Computed values

PBEsol with a finer k-mesh on r2SCAN+rVV10 geometries gives a polar Pca2_1 ZrO2(001) slab between the (110) faces of two aluminum electrodes shorted together (8 cation planes thick, fcc Al strained to fit the film, abrupt single-domain model, polarization counted from cubic fluorite, polarized from bottom to top, with one O moved from the film's outermost layer into the electrode at the top interface, one per 80 Å², neutral cell) (remark: the same calculation in r2SCAN+rVV10 missed its lab check; the electrode is strained by up to 6.5%; an electrode reconstructed) a total-energy change for uptake of that oxygen atom by the electrode of 0.37 eV.
PBEsol on r2SCAN geometries predicts that Al on Ti's site (in the electrode's outer plane; nearest its centre are Al at 0.0 Å, O at 1.8 Å and C at 2.1 Å) in a stack of Ti3AlC(001)/m-HfO2(001)/Ti3AlC(001) stack (remark: atoms' shifts narrowly missed their lab check; one small model of the interface; the stack's own moments are left out) has an initial-state O 1s XPS shift produced by the defect at a single atomic site 1.8 Å from its center of -0.06 eV, an initial-state C 1s XPS shift produced by the defect at a single atomic site 2.1 Å from its center of 0.06 eV, an initial-state Al 2p XPS shift produced by the defect at a single atomic site 2.7 Å from its center of 0.17 eV, an initial-state Al 2p XPS shift produced by the defect at a single atomic site 2.8 Å from its center of -0.01 eV, a defect-induced ΔEB(Ti 2p) (initial state, averaged over 2 atoms 2.8 Å from the defect center) of -0.09 eV and an initial-state Al 2p XPS shift produced by the defect at a single atomic site 2.9 Å from its center of 0.01 eV.
HSE06 gives substitutional Co on the Al site (CoAl) in sapphire (Al2O3) (total magnetization (μB): 1 for q = +1, 0 for q = 0) (remark: such values missed their lab check) a Franck–Condon shift dFC in charge state +1, from the geometry of charge state 0 of 0.88 eV, a S (q = +1, from the q = 0 geometry) of 9.7, an effective mode energy in charge state +1, one-dimensional +1/0 configuration coordinate of 81 meV, a Franck–Condon shift dFC in charge state 0, from the geometry of charge state +1 of 0.92 eV, a S (q = 0, from the q = +1 geometry) of 9.9 and an effective mode energy in charge state 0, one-dimensional +1/0 configuration coordinate of 84 meV.
r²SCAN gives an O atom (bonded to 4 In; 3.97 Å from the defect) at interstitial H (charge -1; as a hydroxyl; nearest metals In at 2.4 Å, In at 2.6 Å, In at 2.6 Å, In at 2.9 Å and In at 2.9 Å) in amorphous In2O3 (remark: not checked against measurements; a learned potential made the glass; it may ionize in a larger cell; metals trap two of the electrons, and in HSE06 such forms are almost never as stable as charge +1; includes a lasting rearrangement of the glass; without the cell's charged background, about 0.2 eV higher per unit of positive charge; with the core hole its sign may differ) an O 1s binding energy shift in the initial-state approximation, relative to the O mean in the pristine film of 0.34 eV and an O 1s binding energy shift without final-state effects, relative to the same atom in the absence of the defect of -0.01 eV.
HSE06 predicts that interstitial F in amorphous In-Ga-Zn oxide (In:Ga:Zn = 1:4:1) (at a site where it rests at charge -1 as a fluoride ion, with F bonded to Ga at 1.90 Å, In at 2.19 Å, Fermi level at the conduction band minimum, against ½F2) (remark: a learned potential made the glass; not checked against measurements; one site in one model; includes a lasting rearrangement of the glass) has a defect formation energy E^f[X^q] for q = -1 of -3.81 eV.
r2SCAN+rVV10 gives the reaction La-O + H2 → La-H + H-O of one molecule with one La-O bond in amorphous LaAlO3 (at one 2.79 Å bond picked for a low transition state, with the attacked La bonded to 6 O, and the leaving O to 4 La at angles of 87°, 127° and 130° to the bond) (remark: not checked against measurements; a learned potential made the glass; the search is unsure in glasses with a metal) a pre-reaction complex (PRC) formation energy from the free gas molecule and the empty glass host of -0.02 eV.
LAK on r2SCAN geometries predicts that a Ga atom (bonded to 4 O; 2.88 Å from the defect) at an O vacancy with one H 2.7 Å away (charge -1; as H on metal; the missing O was bonded to 1 In and 2 Zn; the metals nearest to the vacant site are Zn at 1.2 Å, Zn at 1.8 Å, In at 2.3 Å, Ga at 2.9 Å and Ga at 2.9 Å) in amorphous InGaZnO4 (remark: such values missed their lab check; a learned potential made the glass; metals trap two of the electrons, and in HSE06 such forms are almost never as stable as charge +1) has a quadrupole interaction constant C_Q of the ⁷¹Ga nucleus of 18.3 MHz.
rev-vdW-DF2 gives the band of the O-H stretch of weakly hydrogen-bonded OH bonded to Ti (2 modes per cell) on anatase TiO2(001) bearing 4.7 terminal OH per nm² (1.3 nm² surface cell) (remark: the real surface's full reconstruction is left out) an average interatomic distance in the bonds that stretch of 0.988 Å.